Compound & Symmetry & System & Theory & Remark & Result \\
\hline
HfO2-covered Si(001) & - & O atom (bonded to 4 Hf at 2.03 to 2.35 Å; 3.8 Å into the amorphous HfO2 from the interface) in a stack & HSE06 & one small model of the interface & intrinsic-atomic-orbital (IAO) charge of O (ground state) -0.80 e \\
a-InGaZnO4 at a low density of 5.53 g/cm³ & - & O atom (bonded to 1 In, 1 Ga and 2 Zn; 3.21 Å from the defect) at an O vacancy holding one H (charge +1; as H on metal; the missing O was bonded to 2 In and 1 Ga; nearest metals In at 2.0 Å, In at 2.2 Å, Ga at 2.9 Å, Ga at 3.1 Å and Zn at 3.2 Å) & r2SCAN & such values missed their lab check; a learned potential made the glass & quadrupole coupling C_Q of ¹⁷O -2.60 MHz; field-gradient asymmetry η 0.69 \\
substrate-free ZrO2 film 4 cation layers thick, cut parallel to the (001) plane of the antipolar Pbca crystal & - & indexed on a 10.1 × 5.3 × 5.1 Å cell, bare & PBEsol on r²SCAN+rVV10 geometries & not checked against measurements; it may have no barrier to the lower form; only metastable & surface energy (mean of both faces) 1.66 J/m2; energy relative to the bulk monoclinic (P21/c) phase 728.3 meV per cation; magnitude of the difference between its faces' vacuum levels 0.00 eV \\
hydrogenated amorphous silicon (a-Si:H) containing 10% hydrogen (H12Si108 supercell) & - & one H2 molecule, at one cell's bottleneck, in a ring of 7 Si atoms, centred 1.97 Å from the nearest atom of the undisturbed glass, closest contact H to Si 1.94 Å, at the transition state & r²SCAN+rVV10 & a learned potential made the glass; for the intact gas, which may also react with the glass & harmonic wavenumber of the guest with the glass held still (highest mode) 3570 cm-1; harmonic wavenumber of the guest with the glass held still (2nd highest mode) 980 cm-1; harmonic wavenumber of the guest with the glass held still (3rd highest mode) 700 cm-1; harmonic wavenumber of the guest with the glass held still (4th highest mode) 630 cm-1; harmonic wavenumber of the guest with the glass held still (5th highest mode) 330 cm-1 \\
substitutional fluorine impurity (F_O) in amorphous In-Ga-Zn-O of composition In:Ga:Zn = 2:1:3 & - & mean over sites, Fermi level at the conduction band minimum, against ½F2 and ½O2 & HISS & a learned potential made the glass; not checked against measurements & formation energy (charge +1) -0.88 eV \\
gas-phase reaction Ir(iPr-fmd)3 → Ir(iPr-fmd)2 + iPr-fmd & - & iPr-fmd: N,N'-diisopropylformamidinato & a collision-limit estimate on PBE0-D3(BJ) & not checked against measurements & log10 of an upper bound on the high-pressure rate constant in s⁻¹ (200 °C) -7.6; log10 of an upper bound on the high-pressure rate constant in s⁻¹ (300 °C) -2.3; log10 of an upper bound on the high-pressure rate constant in s⁻¹ (400 °C) 1.5 \\
amorphous indium zinc oxide with an atomic In:Zn ratio of 2:1 & - & O atom (bonded to 2 In and 1 Zn at 1.88 to 2.20 Å), defect-free, quenched sample 1 & r2SCAN & such values missed their lab check; a learned potential made the glass & quadrupole coupling C_Q of ¹⁷O 5.00 MHz; field-gradient asymmetry η 0.66 \\
CH3F adsorbed on bare NiSi(010), in the setting Pnma, whose b is the shortest axis & - & coverage 0.89 per nm², intact & r²SCAN+rVV10 & the thin slab distorts; the surface is metastable, as it has a lower form & deformation energy of the surface 0.02 eV; deformation energy of the adsorbate 0.01 eV; interaction energy of the deformed adsorbate and surface -0.40 eV; nonlocal dispersion term of the adsorption energy -0.15 eV; zero-point energy change on adsorption 0.03 eV; highest harmonic wavenumber of the adsorbate 3144 cm-1 \\
hafnium zirconium oxide HfZrO4 & Pc & Au_Hf center, polar orthorhombic phase, Hf and Zr in alternate (001) planes, charge -1, atom: Au with 4 O at 2.00 to 2.08 Å, part of the defect & PBEsol ΔSCF on r²SCAN geometries & such values missed their lab check, which had only other elements; the frozen core may make Au's shifts too large & core-level Au 4f binding-energy shift (relative to Au on Hf's site at charge -3) 2.14 eV \\
antipolar Pbca phase of ZrO2 with B substituted on 6.25% of the cation sites and 1.56% of the O sites vacant for charge compensation & - & stress-free, one quasi-random Zr30B2O63 cell & HSE06 on r²SCAN+rVV10 geometries & not checked against measurements & highest filled level relative to the polar Pca21 phase's (aligned at the anions) 0.02 eV; lowest empty level relative to the polar Pca21 phase's (aligned at the anions) -0.13 eV \\
metal-insulator-metal stack (amorphous HfO2, TiN(111) electrodes, O excess of 5.2 atoms/nm²) & - & Ti atom (bonded to 3 N at 2.04 to 2.06 Å and 3 O at 2.13 to 2.34 Å; in the electrode's outer plane) in a stack & r2SCAN & one small model of the interface; the stack has a lower, rebuilt form & Bader charge of Ti (ground state) 1.78 e \\
gas-phase dissociative electron attachment e⁻ + MoCl4(PMe3)2 → MoCl3(PMe3)2 + Cl⁻ & - & - & PBE0-D3(BJ)//ωB97X-D3(BJ) & not checked against measurements & thermochemical threshold energy at 0 K -0.32 eV \\
substitutional Si impurity at a lattice site 4.1 Å beneath the (111) surface of Cu & - & - & rev-vdW-DF2 & this method missed its lab check on pure metals & substitution energy (Si taken from solid Si, Cu returned to solid Cu) -0.25 eV \\
slab model of the orthorhombic Pca21 ZrO2 (001) surface (free-standing, 6 cation layers) & - & polar axis c, 1×2 cell, with 2 × (OH⁻ added on the positive face and H⁺ added on the negative face), doped with 1 Si for Zr per 53 Å² cell, dopants in the outermost cation layer at the polarization's positive face & one-shot HSE06 on r²SCAN+rVV10 orbitals and geometries & not checked against measurements; sensitive to the arrangement of H; the k-mesh can miss a band edge & ionisation energy (polarization's positive face) 7.51 eV; ionisation energy (polarization's negative face) 6.64 eV; electron affinity (polarization's positive face) 2.16 eV; electron affinity (polarization's negative face) 1.29 eV; computed band gap (counting any surface states) 5.34 eV \\
zinc-blende GaP & F-43m & Tc on Ga's site, net spin 1 μB at charge +1 and 0 μB at charge 0 & HISS + one-dimensional multiphonon theory with HSE06 coupling & other routes probably dominate; such values missed their lab check badly, and real capture can be far faster & direct multiphonon capture cross-section at 300 K (hole capture at charge 0) 2.4e-19 cm² \\
clean Mo(110) & - & surface Mo atom (bonded to 10 Mo, and to 2 C and Ru of the adsorbate; level with the adsorbate-free surface's top heavy atom) beside reacted tricarbonyl(2,3-dimethylbutadiene)ruthenium (split into C8H10O2Ru (on Mo) and CO (on Mo)), coverage 0.89 per nm² & r²SCAN+rVV10 & other products may be lower & shortest bond length Mo-Mo 2.62 Å; longest bond length Mo-Mo 3.30 Å; shortest bond length Mo-C (to the adsorbate) 2.17 Å; longest bond length Mo-C (to the adsorbate) 2.29 Å; bond length Mo-Ru (to the adsorbate) 2.53 Å \\
gaseous GeHI & - & name: iodogermylene & ωB97M-V//ωB97X-D3(BJ) & not checked against measurements; probably a little low, as the bonds to iodine come out too short & vertical electron affinity 1.32 eV; anion vertical detachment energy 1.59 eV \\
Si3N4(0001) (β phase) covered by NH2 at 6.0 per nm² and NH at 6.0 per nm² & - & etch step (*N)SiF3 + NH3(g) → *NH + SiF3(NH2)(g) (NH3 breaking the last Si-N back bond; once the site has reacted with 2 HF), 1.50 nm² cell & HSE06-D3(BJ)//r²SCAN+rVV10 & not checked against measurements; the by-product is still bonded & reaction energy (from the separated reactants to the adsorbed products, before desorption) -0.28 eV; desorption energy of the gaseous product 0.48 eV \\
amorphous multicomponent oxide with In, Ga and Zn cations in a mole ratio of 2:3:1 & - & O atom (neighbours Ga at 1.91 Å (which has 3 O), Zn at 1.95 Å (4 O), In at 2.37 Å (5 O), In at 2.38 Å (5 O); 2.19 Å from the defect) at an O vacancy (charge +1; the missing O was bonded to 2 In and 2 Ga; nearest metals Ga at 1.8 Å, Ga at 2.1 Å, In at 2.2 Å, In at 2.5 Å and Zn at 3.3 Å) & r2SCAN & a learned potential made the glass; this form is never the stable one in HSE06 & net s spin on the atom (in its PAW sphere) 0.011 electrons; net p spin on the atom (in its PAW sphere) 0.069 electrons \\
OH-terminated α-Al2O3(0001) with a bridging-OH coverage of 15.3 per nm² & - & reaction O-H* + SiH(NMe2)3 → O-SiH(NMe2)2* + HNMe2 (first ligand exchange), 1.37 nm² cell & r²SCAN+rVV10 & - & H-N distance at the transition state (a bond that the reaction forms) 1.06 Å; Si-O distance at the transition state (a bond that the reaction forms) 2.57 Å; O-H distance at the transition state (a bond that the reaction breaks) 1.78 Å; Si-N distance at the transition state (a bond that the reaction breaks) 1.87 Å; lower bound on the transition state's imaginary frequency 98 cm-1 \\
an isolated pair of neutral Li and Mo atoms & - & lowest electronic state found, relative to the separate atoms & scalar-relativistic ωB97M-V & not checked against measurements & interaction energy (0.1 Å apart) 8638.3 eV; interaction energy (0.125 Å apart) 5963.3 eV; interaction energy (0.15 Å apart) 4313.8 eV; interaction energy (0.2 Å apart) 2514.9 eV; interaction energy (0.25 Å apart) 1632.4 eV; interaction energy (0.3 Å apart) 1124.4 eV \\
Cl dopant at the O site of amorphous In-Ga-O with cation ratio In:Ga = 3:1 & - & at an O site originally bonded to Ga at 1.84 Å, Ga at 1.98 Å, In at 2.24 Å, In at 2.43 Å, Fermi level at the conduction band minimum, against ½Cl2 and ½O2 & r2SCAN & a learned potential made the glass; not checked against measurements; one site in one model; includes a lasting rearrangement of the glass & formation energy (charge +1) 1.74 eV; formation energy (charge -1) 2.97 eV \\
otherwise H-covered 4H-SiC(11-20) & - & reaction H2O(g) → OH* + H* (dissociative adsorption; OH goes to the Si atom and H to the C atom) at two bonded surface atoms (bare Si and bare C), 1.07 nm² cell & r²SCAN+rVV10 & - & zero-point correction to the activation barrier (from the adsorbed state) -0.10 eV; zero-point correction to the transition-state energy (relative to the separated reactants) 0.03 eV; zero-point correction to the adsorption energy before reaction 0.13 eV; zero-point correction to the reaction energy (from the separated reactants to the product) 0.11 eV \\
otherwise clean InP(110) & - & reaction H* → H(g) (desorption of a radical) at a surface In atom, a neighbouring P bears nothing, 1.47 nm² cell & r²SCAN+rVV10 & not checked against measurements & desorption energy 1.36 eV \\